With DFT-PBEsol, we obtain for monoclinic TiTaNbC3 (space group Pm) a DOS near EF (about ±0.4 eV) of 0.320 states/eV per atom.
Calculations on cubic Pt3Sn7 (space group Im-3m) with PW91 yield a DOS near EF (about ±0.4 eV) of 0.425 states/eV per atom.
Calculations on orthorhombic LaSb2 (space group Cmce) with DFT-PBE (remark: doubtful) yield a DOS near EF (about ±0.4 eV) of 0.379 states/eV per atom.
Calculations on orthorhombic TaNb2N3 (space group Amm2) (+2% uniaxial deformation along [100]) with DFT-PBE yield a DOS near EF (about ±0.4 eV) of 0.189 states/eV per atom, an energy relative to the unstrained structure of 6.942 meV/atom and a uniaxial tensile stress (negative in compression) of 10.61 GPa.
Calculations on tetragonal CdCoO2 (space group P-4m2) with LAK (remark: doubtful) yield a DOS near EF (about ±0.4 eV) of 0.198 states/eV per atom.
Calculations on NbW3S7Se (space group Cm) (+2% uniaxial strain along [100], other dimensions held) with PBE+D3(BJ) yield a DOS near EF (about ±0.4 eV) of 0.240 states/eV per atom, an energy relative to the unstrained structure of 1.163 meV/atom and a uniaxial tensile stress (negative in compression) of 1.184 GPa.
With DFT (LDA), we obtain for monoclinic Ru6PdNiSi4 (space group Pm) a DOS near EF (about ±0.4 eV) of 0.817 states/eV per atom.
Calculations on ZrMn6Al3As3 (space group P-6m2) with SCAN yield a DOS near EF (about ±0.4 eV) of 0.384 states/eV per atom, a spin polarization P close to the Fermi level of -15.63 % and a largest local magnetic moment (spin contribution) of 2.404 Bohr magnetons.
Calculations on Ni11Ge2Te4 (space group P4mm) (at 4 GPa) with r²SCAN+SOC yield a DOS near EF (about ±0.4 eV) of 0.663 states/eV per atom.
With GFN1-xTB (tight binding), we obtain for monoclinic NbW3S3Se5 (space group Pm) a DOS near EF (about ±0.4 eV) of 0.297 states/eV per atom, a Hill-averaged shear modulus GH of 27.60 GPa and a Young's modulus E in the Hill approximation of 71.23 GPa.
With optB86b-vdW, we obtain for trigonal Ti2Mo2SeTe7 (space group P3m1) (under biaxial strain of -2.4% in the (0001) plane) a DOS near EF (about ±0.4 eV) of 0.576 states/eV per atom.
Calculations on monoclinic Nb2O2F3 (space group C2/c) ((001) biaxial strain, ε∥ = +3%, ε⊥ = 0) with DFT-PBE (remark: doubtful) yield a DOS near EF (about ±0.4 eV) of 0.400 states/eV per atom.
Calculations on orthorhombic Co4S5F3 (space group Imm2) with DFT-PBEsol yield a DOS near EF (about ±0.4 eV) of 0.676 states/eV per atom, a spin polarization P close to the Fermi level of 2.16 % and a largest local magnetic moment (spin contribution) of 1.425 Bohr magnetons.
Calculations on PbZn2 (space group P63/mmc) with DFT-PBEsol (remark: doubtful) yield a DOS near EF (about ±0.4 eV) of 0.309 states/eV per atom.
With rev-vdW-DF2, we obtain for monoclinic Ti4GeSi7 (space group C2) (+3% uniaxial deformation along [001], cell otherwise fixed) a DOS near EF (about ±0.4 eV) of 0.381 states/eV per atom.
Calculations on trigonal Pt4SSe4Te3 (space group P3m1) (under biaxial strain of +1.5% in the (0001) plane) with LDA+SOC (remark: doubtful: the average over energy may be far from the value at the Fermi level itself, and can even change the other way) yield a DOS near EF (about ±0.4 eV) of 0.342 states/eV per atom.